First-principles data

Within r2SCAN meta-GGA, Sc3CoAg2 (Cmmm) is found to have a lattice constant a of 4.634 Å, a lattice constant b of 13.85 Å, a lattice constant c of 6.814 Å, a density of 6.219 g/cm³, a mean distance to the nearest neighbour of 2.772 Å and a shortest distance from Sc to its first shell of neighbours of 2.677 Å.